First-principles data

GGA-PBE predicts that orthorhombic V₂S₅ (Cmmm, orthorhombic) (initial structure: P2/m) has an energy of formation of -0.41 eV/atom.
GGA-PBE gives monoclinic PdCu₄Al₄Sn (Cm, monoclinic) (remark: doubtful: it includes the strain energy of another functional's geometry) an energy of formation of -0.26 eV/atom.
GGA-PBE gives orthorhombic VRu₂NiSi₂ (Pmc2₁, orthorhombic) an energy of formation of -0.48 eV/atom.
revPBE predicts that trigonal CoRuNi (P3m1, trigonal) (remark: doubtful: it includes the strain energy of another functional's geometry) has an energy of formation of 0.17 eV/atom.
GGA-PBEsol gives monoclinic Pt₂Pd₂GeSi₃ (Pm, monoclinic) an energy of formation of -0.61 eV/atom.
rSCAN predicts that hexagonal TaWCo₆ (P6̄m2, hexagonal) (remark: doubtful: it includes the strain energy of another functional's geometry) has an energy of formation of 0.00 eV/atom.
MS2 predicts that BaAl2HfO6 (P4/mmm) (remark: doubtful: it includes the strain energy of another functional's geometry) has an energy of formation of -3.05 eV/atom.
revPBE predicts that Sr2ScS3F (I4mm) (remark: doubtful: it includes the strain energy of another functional's geometry) has an energy of formation of -2.39 eV/atom.
LDA predicts that TaNbO5 (I4mm) has an energy of formation of -2.93 eV/atom.
LDA gives trigonal In₄Te₂SeS (P3m1, trigonal) (remark: doubtful: it includes the strain energy of another functional's geometry) an energy of formation of -0.40 eV/atom.
GGA-PBE gives orthorhombic Pb₂SbNbO₆ (Amm2, orthorhombic) an energy of formation of -1.65 eV/atom.
GGA-PBEsol predicts that trigonal Sc₃AlIn₂N₆ (P31m, trigonal) has an energy of formation of -1.11 eV/atom.